Simulation summary

At the LAK on r2SCAN geometries level, an O atom (bonded to 4 In; 3.90 Å from the defect) at interstitial H (charge -1; as a hydroxyl; nearest metals In at 2.5 Å, Zn at 2.6 Å, In at 2.7 Å, In at 2.7 Å and In at 3.0 Å) in amorphous indium gallium zinc oxide with an atomic ratio of In:Ga:Zn = 4:1:1 (remark: such values missed their lab check; a learned potential made the glass; it may ionize in a larger cell; metals trap two of the electrons, and in HSE06 such forms are almost never as stable as charge +1) shows a quadrupole coupling C_Q of ¹⁷O of -1.78 MHz.

According to r²SCAN, an O atom (bonded to 2 Ga and 1 Zn; 2.84 Å from the defect) at an O vacancy (charge +2; the missing O was bonded to 2 Ga and 1 Zn; nearest metals Zn at 2.7 Å, Ga at 2.7 Å, Ga at 3.1 Å, Zn at 3.7 Å and Ga at 3.8 Å) in amorphous gallium-zinc oxide (1:1 Ga:Zn) (remark: such values missed their lab check; a learned potential made the glass) has a quadrupole coupling C_Q of ¹⁷O of 5.04 MHz and a field-gradient asymmetry η of 0.50.

According to LAK on r2SCAN geometries, an O atom (bonded to 2 In, 1 Ga and 1 Zn; 2.87 Å from the defect) at interstitial H (charge -1; as a hydroxyl; nearest metals Ga at 2.2 Å, Zn at 2.2 Å, Ga at 2.5 Å, Zn at 2.6 Å and In at 3.1 Å) in amorphous indium gallium zinc oxide with an atomic ratio of In:Ga:Zn = 4:2:3 (remark: such values missed their lab check; a learned potential made the glass; metals trap two of the electrons, and in HSE06 such forms are almost never as stable as charge +1; includes a lasting rearrangement of the glass) has a quadrupole coupling C_Q of ¹⁷O of 1.97 MHz.

At the LAK on r2SCAN geometries level, an O atom (bonded to 1 In and 3 Zn; 3.64 Å from the defect) at interstitial H (charge +1; as a hydroxyl; nearest metals Zn at 2.6 Å, In at 2.7 Å, Zn at 2.8 Å, In at 2.9 Å and In at 3.2 Å) in amorphous indium-zinc oxide (5:1 In:Zn) (remark: such values missed their lab check; a learned potential made the glass) shows a quadrupole coupling C_Q of ¹⁷O of -2.60 MHz.

At the HSE06 on r2SCAN geometries level, an O atom (bonded to 1 In, 1 Ga and 2 Zn; 3.86 Å from the defect) at interstitial H (charge -1; as H on metal; nearest metals Zn at 1.7 Å, In at 2.0 Å, Zn at 2.1 Å, Ga at 2.7 Å and Ga at 3.4 Å) in non-crystalline InGaZnO4 formed by cooling at 270 kelvin per picosecond (remark: such values missed their lab check; a learned potential made the glass; usually not the lowest form at this charge) shows a quadrupole coupling C_Q of ¹⁷O of -2.37 MHz.

At the HSE06 on r2SCAN geometries level, an O atom (bonded to 4 Zn; 3.08 Å from the defect) at an O vacancy (charge +2; the missing O was bonded to 4 Zn; nearest metals Zn at 1.7 Å, Zn at 2.1 Å, Zn at 2.9 Å, Zn at 2.9 Å and Zn at 3.0 Å) in amorphous indium-zinc oxide (1:5 In:Zn) (remark: such values missed their lab check; a learned potential made the glass) shows a quadrupole coupling C_Q of ¹⁷O of 3.07 MHz.

At the HSE06 on r2SCAN geometries level, an O atom (bonded to 2 In, 1 Ga and 1 Zn; 3.04 Å from the defect) at interstitial H (charge -1; as H on metal; nearest metals Zn at 1.8 Å, In at 1.8 Å, Ga at 2.3 Å, Zn at 2.6 Å and In at 3.5 Å) in amorphous indium gallium zinc oxide with an atomic ratio of In:Ga:Zn = 3:1:2 (remark: such values missed their lab check; a learned potential made the glass; usually not the lowest form at this charge) shows a quadrupole coupling C_Q of ¹⁷O of 2.18 MHz.

According to r²SCAN, an O atom (bonded to 4 In; 2.54 Å from the defect) at an O vacancy holding two H (charge +2; as one H on metal and a hydroxyl; the missing O was bonded to 3 In and 1 Zn; nearest metals Zn at 1.9 Å, In at 2.2 Å, In at 2.2 Å, In at 2.7 Å and Zn at 3.3 Å) in amorphous indium-zinc oxide (1:1 In:Zn) (remark: such values missed their lab check; a learned potential made the glass; the structure isn't a minimum in HSE06) has a quadrupole coupling C_Q of ¹⁷O of 2.37 MHz and a field-gradient asymmetry η of 0.87.

According to r²SCAN, an O atom (bonded to 1 In and 2 Ga; 2.60 Å from the defect) at interstitial H (charge -1; as H on metal; nearest metals Zn at 1.6 Å, Zn at 1.7 Å, Ga at 2.3 Å, Zn at 2.8 Å and In at 3.1 Å) in amorphous indium gallium zinc oxide with an atomic ratio of In:Ga:Zn = 1:3:6 (remark: such values missed their lab check; a learned potential made the glass; usually not the lowest form at this charge) has a quadrupole coupling C_Q of ¹⁷O of 5.36 MHz and a field-gradient asymmetry η of 0.31.

According to LAK on r2SCAN geometries, an O atom (neighbours Zn at 1.95 Å (which has 4 O), Zn at 2.02 Å (3 O), In at 2.08 Å (6 O), Zn at 2.09 Å (5 O); 2.64 Å from the defect) at an O vacancy holding two H (charge 0; as two H on metals; the missing O was bonded to 1 Ga and 3 Zn; nearest metals Ga at 1.8 Å, Zn at 2.0 Å, Zn at 2.2 Å, Zn at 2.2 Å and Ga at 3.0 Å) in amorphous indium gallium zinc oxide with an atomic ratio of In:Ga:Zn = 1:3:2 (remark: such values missed their lab check; a learned potential made the glass) has a quadrupole coupling C_Q of ¹⁷O of 2.56 MHz and a field-gradient asymmetry η of 0.70.

At the r²SCAN level, an O atom (bonded to 2 In, 1 Ga and 1 Zn; 3.53 Å from the defect) at an O vacancy (charge 0; the missing O was bonded to 1 In, 1 Ga and 1 Zn; nearest metals Zn at 1.7 Å, In at 1.8 Å, Ga at 2.4 Å, Zn at 2.9 Å and In at 3.2 Å) in amorphous In-Ga-Zn oxide (In:Ga:Zn = 2:1:2) (remark: such values missed their lab check; a learned potential made the glass) shows a quadrupole coupling C_Q of ¹⁷O of -0.72 MHz and a field-gradient asymmetry η of 0.38.

According to r²SCAN, an O atom (bonded to 3 Ga at 1.81 to 1.97 Å) in Ga2O3 with an amorphous structure (defect-free, melt-quenched sample 3) (remark: such values missed their lab check; a learned potential made the glass) has a quadrupole coupling C_Q of ¹⁷O of 5.32 MHz and a field-gradient asymmetry η of 0.69.

According to HSE06 on r2SCAN geometries, an O atom (bonded to 1 In and 2 Ga at 1.85 to 2.09 Å) in amorphous In-Ga-Zn oxide (In:Ga:Zn = 2:2:1) (defect-free, quenched sample 6) (remark: such values missed their lab check; a learned potential made the glass) has a quadrupole coupling C_Q of ¹⁷O of 5.37 MHz.

According to LAK on r2SCAN geometries, an O atom (bonded to 3 In; to 4 In without the defect; 2.91 Å from the defect) at an O vacancy holding one H (charge +1; as H on metal; the missing O was bonded to 4 In; nearest metals In at 2.2 Å, In at 2.2 Å, In at 2.4 Å, In at 2.6 Å and In at 3.6 Å) in In2O3 with an amorphous structure (remark: such values missed their lab check; a learned potential made the glass; includes a lasting rearrangement of the glass) has a quadrupole coupling C_Q of ¹⁷O of 4.08 MHz.

At the r²SCAN level, an O atom (bonded to 3 Ga; 3.17 Å from the defect) at interstitial H (charge +1; as a hydroxyl; nearest metals In at 2.4 Å, Ga at 2.5 Å, In at 2.6 Å, Ga at 3.0 Å and Ga at 3.4 Å) in amorphous indium-gallium oxide (1:5 In:Ga) (remark: such values missed their lab check; a learned potential made the glass) shows a quadrupole coupling C_Q of ¹⁷O of 6.12 MHz and a field-gradient asymmetry η of 0.13.

At the r²SCAN level, an O atom (bonded to 2 In and 2 Zn; 3.97 Å from the defect) at interstitial H (charge -1; as a hydroxyl; nearest metals Zn at 2.4 Å, In at 2.5 Å, Zn at 2.6 Å, In at 2.6 Å and Zn at 2.8 Å) in amorphous In-Zn oxide (In:Zn = 1:3) (remark: such values missed their lab check; a learned potential made the glass; metals trap two of the electrons, and in HSE06 such forms are almost never as stable as charge +1; includes a lasting rearrangement of the glass) shows a quadrupole coupling C_Q of ¹⁷O of 2.92 MHz and a field-gradient asymmetry η of 0.68.

According to HSE06 on r2SCAN geometries, an O atom (bonded to 2 In and 1 Ga at 1.85 to 2.12 Å) in amorphous In-Ga oxide (In:Ga = 2:1) (defect-free, quenched sample 1) (remark: such values missed their lab check; a learned potential made the glass) has a quadrupole coupling C_Q of ¹⁷O of 5.19 MHz.

At the LAK on r2SCAN geometries level, an O atom (bonded to 2 Ga and 1 Zn at 1.80 to 2.30 Å) in amorphous Ga-Zn oxide (Ga:Zn = 1:2) (defect-free, quenched sample 1) (remark: such values missed their lab check; a learned potential made the glass) shows a quadrupole coupling C_Q of ¹⁷O of -4.24 MHz.

According to r²SCAN, an O atom (bonded to 2 In and 1 Ga; 3.13 Å from the defect) at an O vacancy (charge +2; the missing O was bonded to 2 In and 1 Ga; nearest metals In at 2.1 Å, Ga at 2.4 Å, In at 2.8 Å, In at 3.1 Å and In at 3.5 Å) in amorphous indium-gallium oxide (3:1 In:Ga) (remark: such values missed their lab check; a learned potential made the glass; includes a lasting rearrangement of the glass) has a quadrupole coupling C_Q of ¹⁷O of 4.44 MHz and a field-gradient asymmetry η of 0.61.

According to LAK on r2SCAN geometries, an O atom (bonded to 1 In and 3 Zn at 1.90 to 2.33 Å) in amorphous indium gallium zinc oxide with an atomic ratio of In:Ga:Zn = 1:1:4 (defect-free, melt-quenched sample 3) (remark: such values missed their lab check; a learned potential made the glass) has a quadrupole coupling C_Q of ¹⁷O of -0.95 MHz.

At the HSE06 on r2SCAN geometries level, an O atom (bonded to 4 In; 3.02 Å from the defect) (the lower in coupling of 2 such) at an O vacancy (charge +2; the missing O was bonded to 4 In; nearest metals In at 2.1 Å, In at 2.3 Å, In at 2.7 Å, In at 2.9 Å and In at 3.2 Å) in amorphous indium gallium zinc oxide with an atomic ratio of In:Ga:Zn = 10:1:1 (remark: such values missed their lab check; a learned potential made the glass) shows a quadrupole coupling C_Q of ¹⁷O of -2.70 MHz.

At the r2SCAN with semicore states level, an O atom (bonded to 3 In at 2.04 to 2.08 Å) in amorphous indium gallium zinc oxide with an atomic ratio of In:Ga:Zn = 3:1:1 (defect-free, melt-quenched sample 1) (remark: such values missed their lab check; a learned potential made the glass) shows a quadrupole coupling C_Q of ¹⁷O of 4.03 MHz.

At the LAK on r2SCAN geometries level, an O atom (bonded to 3 In and 1 Zn; 3.36 Å from the defect) at an O vacancy (charge +2; the missing O was bonded to 3 In and 1 Zn; nearest metals Zn at 1.9 Å, In at 2.1 Å, In at 2.4 Å, In at 2.9 Å and In at 3.3 Å) in amorphous indium-zinc oxide (2:1 In:Zn) (remark: such values missed their lab check; a learned potential made the glass; includes a lasting rearrangement of the glass) shows a quadrupole coupling C_Q of ¹⁷O of 2.34 MHz.

At the HSE06 on r2SCAN geometries level, an O atom (bonded to 2 In and 2 Zn at 1.97 to 2.41 Å) in amorphous indium gallium zinc oxide with an atomic ratio of In:Ga:Zn = 5:1:6 (defect-free, melt-quenched sample 4) (remark: such values missed their lab check; a learned potential made the glass) shows a quadrupole coupling C_Q of ¹⁷O of 3.51 MHz.